Simulation summary

According to r²SCAN+rVV10, hydroxylated monoclinic HfO2(-111), with 2.3 terminal OH and 2.3 bridging OH per nm², after adsorbing 3.1 HCl per nm² (1.31 nm² cell) (remark: a rebuilt layer, which a real surface needn't reach; from a provisional projection) has a mean H-O ICOHP (added H bonded to 1 O) of -8.91 eV and a mean H-O bond order ICOBI (added H bonded to 1 O) of 0.73.